compound  system  functional  remark  result
amorphous HfO2 with 6.7 OH per nm², then modified (added HCl: 0.8 per nm²)  recoil ejection of HfCl from the surface, kick along the outward normal to the group HfCl as a whole, which has 6 Hf-O bonds to the surface and whose Hf lies 3.26 Å below the highest atom, 1.19 nm² cell at 0 K, one trajectory after a recoil of 20.41 eV  r²SCAN molecular dynamics  may be off, as the trajectory didn't conserve energy well; a learned potential made the glass  rise in potential energy 125.8 fs into the simulation 12.11 eV; rise in potential energy 154.3 fs into the simulation 11.88 eV; rise in potential energy 182.8 fs into the simulation 12.73 eV; rise in potential energy 212.8 fs into the simulation 13.66 eV; rise in potential energy 245.8 fs into the simulation 14.41 eV; rise in potential energy 283.3 fs into the simulation 15.36 eV
(2×1) O overlayer of 0.5 ML coverage on Mo(110), O in threefold hollows  one impact of a neutral 25 eV Kr atom, incident along the normal, on a line that passes 0.97 Å from Mo 0.1 Å below the top and 1.70 Å from Mo at the top, slab at 0 K, depths below the host's highest atom, negative above it  r²SCAN molecular dynamics  one trajectory, not a mean  rise in potential energy 255.9 fs into the simulation 8.18 eV; rise in potential energy 339.9 fs into the simulation 9.34 eV
H-terminated Si(110) with an additional 9.6 H per nm²  recoil ejection of SiH3 from the surface, kick along the outward normal to the group SiH3 as a whole, which has 1 Si-Si bond to the surface and whose Si lies 2.44 Å below the highest atom, 1.25 nm² cell at 0 K, one trajectory after a recoil of 8.292 eV  r²SCAN molecular dynamics  -  rise in potential energy 53.9 fs into the simulation 1.95 eV; rise in potential energy 62.84 fs into the simulation 2.20 eV; rise in potential energy 71.94 fs into the simulation 2.49 eV; rise in potential energy 82.04 fs into the simulation 2.83 eV; rise in potential energy 92.64 fs into the simulation 3.02 eV; rise in potential energy 104.45 fs into the simulation 3.07 eV
rearranged form of amorphous InGaZnO4 with OH, then modified (added HF: 5.2 per nm²)  recoil ejection of F from the surface, kick along the outward normal to the F atom, which has 1 F-Zn bond to the surface and lies 0.69 Å below the highest atom, 1.16 nm² cell at 0 K, one trajectory after a recoil of 6.383 eV  r²SCAN molecular dynamics  the fragment may still share charge with the slab where its flight was stopped; a learned potential made the glass  rise in potential energy 56.75 fs into the simulation 3.55 eV; rise in potential energy 67.25 fs into the simulation 3.77 eV; rise in potential energy 79.25 fs into the simulation 3.99 eV
a-SiO₂ surface with 4.1 Si-CH₃ moieties per nm²  one impact of a neutral 25 eV Ar atom, incident along the normal, on a line that passes 1.54 Å from O 3.2 Å below the top and 1.40 Å from O 5.8 Å below the top, slab at 0 K, depths below the host's highest atom, negative above it  r²SCAN molecular dynamics  the total energy wasn't well conserved; one trajectory, not a mean; a learned potential made the glass  rise in potential energy 1.2 fs into the simulation -0.02 eV; rise in potential energy 7.1 fs into the simulation -0.02 eV; rise in potential energy 13 fs into the simulation -0.03 eV; rise in potential energy 18.9 fs into the simulation -0.04 eV; rise in potential energy 24.8 fs into the simulation -0.02 eV; rise in potential energy 30.7 fs into the simulation 0.18 eV
initially bare Cu(110), then modified (added Br: 8.4 per nm²)  recoil ejection of Br from the surface, kick along the outward normal to the Br atom, which has 5 Br-Cu bonds to the surface and lies 0.16 Å below the highest atom, 0.72 nm² cell at 0 K, one trajectory after a recoil of 3.157 eV  r²SCAN molecular dynamics  may be off, as the trajectory didn't conserve energy well  rise in potential energy 21.55 fs into the simulation 0.43 eV; rise in potential energy 39.99 fs into the simulation 0.92 eV; rise in potential energy 65.42 fs into the simulation 1.43 eV; rise in potential energy 95.85 fs into the simulation 1.89 eV; rise in potential energy 125.35 fs into the simulation 2.19 eV; rise in potential energy 167.2 fs into the simulation 2.44 eV